PBE predicts that a neutral Ga vacancy defect (Vac_Ga) (site 2 of 2) in rhombohedral LaBiGa2O6 [R3, #146] (30-atom cell, from the pure elements) has a defect formation enthalpy ΔHf of 6.51 eV.
PBEsol predicts that the (0001) face of rhombohedral Y2O3 [R-3c, #167] (5.0 Å film) has a surface energy σ of 1.42 J m-2. In the lab, Y2O3 (cubic, Ia-3) shows a mean surface energy of 1.66 J/m² (surface enthalpy).
vdW-DF-C09 predicts that the (100) face of tetragonal MgMnGe [P4/nmm, #129] (7.8 Å film) has an electron work function of 4.03 eV.
r2SCAN predicts that wurtzite AlN has a theoretical bandgap of 4.86 eV. Measurements on it find a band gap of 6.0 eV (hexagonal).
PBEsol predicts that orthorhombic ordered Hf0.25Zr0.25Ti0.5GeSi [C222, #21] has a formation energy of -0.57 eV/atom.
r2SCAN predicts that monoclinic NiCr2Te4 [C2/m, #12] has a total magnetic moment per atom of 1.02 μ_B/atom.
PBEsol0 gives the (11-20) face of rhombohedral ordered Ga0.2Al0.8P0.2As0.8 [R3m, #160] (8.0 Å film) a theoretical direct band gap of 2.795 eV.
r2SCAN predicts that In2AlN2P [Cm] has a P–neighbour distance averaged over the 4 closest atoms of 2.373 Å.